Computed values

Compound  Space group  System  Method  Remark  Result
KCaZrTaO6  F-43m  -  SevenNet-l3i5 (machine-learned potential)  -  E_form -2.90 eV/atom
GeSi3O8  P321  P321 order with 12% unlike pairs  r²SCAN+D3(BJ)  doubtful: it includes the strain energy of another functional's geometry  ΔE relative to the P3 configuration -5.002 meV atom⁻¹